Crystal; Symmetry; Case; Theory; Lattice thermal conductivity enhancement on complete isotopic purification at 300 K (PBEsol) [%]
CdGeN2; I-42d; temperature: 300; PBEsol; 4.7